Computed values

1. WSrMg2O6 [No. 12], using the Cd2SrWO6 cell parameters: DD-RSH-CAM+SOC calculated band gap 5.11 eV
2. Rb2CdF2Cl2 [I4/mmm]: rev-vdW-DF2 calculated band gap 3.67 eV
3. IrAuSe2 [No. 166]: HSE06 calculated band gap 1.57 eV
4. Zn3CaO4 [No. 221]: PBE0@PBE calculated band gap 3.11 eV